Computed values

optB88-vdW//rev-vdW-DF2 gives CH₃Cl/Ru(0001) (remark: the same calculation in rev-vdW-DF2 missed its lab check on binding energies) a ΔG_ads (harmonic approximation, 200 °C, 10 Pa) of 0.42 eV, a ΔG_ads (harmonic approximation, 300 °C, 10 Pa) of 0.64 eV and a ΔG_ads (harmonic approximation, 400 °C, 10 Pa) of 0.85 eV.

optB88-vdW//rev-vdW-DF2 predicts that WCl6 adsorbed on W(110) (remark: the same calculation in rev-vdW-DF2 missed its lab check; some starts fell apart, so it may be short-lived) has a chemisorption or physisorption energy (negative if bound) of -3.18 eV and an E_form (ref. W(s), HCl(g), H₂(g)) of -4.86 eV.

DFT-HSE06 gives a defect pair of an In monovacancy and an O monovacancy in monoclinic InGaZnO₄ (indium gallium zinc oxide) (No. 10) (ordered-cation model, ground-state structure for each q) (remark: not checked against measurements) a transition level ε(-/0) measured from the VBM of 1.12 eV, a pressure coefficient of the (0/-1) transition level relative to the valence band maximum of -9 meV/GPa and a pressure coefficient of the (0/-1) transition level relative to the conduction band, as depth below the CBM of 32 meV/GPa.

r²SCAN+rVV10 with PBEsol's Born charges and ε∞ gives orthorhombic lanthanum indium oxide a static relative permittivity (at 0 K) of 24.

transition-state theory on HSE06-D3(BJ)//r²SCAN+rVV10 predicts that the reaction O-[C3H9Si]* + Ru(EtCp)2 → O-Ru(EtCp)* + [C3H9Si]EtCp (Ru(EtCp)2 = bis(ethylcyclopentadienyl)ruthenium) at a full inhibitor layer of (dimethylamino)trimethylsilane (bound by SiMe3(NMe2) + H* → SiC3H9* + C2H7N; 3.0 per nm²), less one molecule per cell, on m-ZrO₂(1̄11) hydroxylated with 4.5 bridging OH nm⁻² (1.33 nm² supercell, gas pressure 10 Pa) (remark: not checked against measurements; from a constrained structure, not a true saddle; with estimated vibrations) has a lg(k/s⁻¹) for the reaction starting from the adsorbed state, 250 °C of -39.8.

rev-vdW-DF2 predicts that the reaction Co(iPr-amd)2* → Co(iPr-amd)* + iPr-amd* on Co(0001) (iPr-amd: N,N'-diisopropylacetamidinate) (remark: this method puts whole depositions too far uphill) has a reaction energy with each species adsorbed separately of -0.56 eV.

DFT-HSE06 gives an O monovacancy in cubic MgO (magnesium monoxide) (No. 225) (charge +1, spin 1/2, about Oh symmetry, nucleus: Mg with 5 O at 2.01 to 2.09 Å, with the most spin, mean of 6 alike) (remark: the isotropic part lacks core polarization) a ²⁵Mg HFC principal component Aii (smallest in magnitude) of -8.91 MHz, a ²⁵Mg HFC principal component Aii (middle in magnitude) of -8.91 MHz and a ²⁵Mg HFC principal component Aii (largest in magnitude) of -13.0 MHz.

ωB97M-V//ωB97X-D3(BJ) gives the gas-phase ion-pair formation e⁻ + Sb2 → Sb⁺ + Sb⁻ + e⁻ (parent molecule: diantimony) (remark: not checked against measurements; an atom's spin-orbit lowering may be too small) a thermochemical threshold at 0 K of 10.03 eV.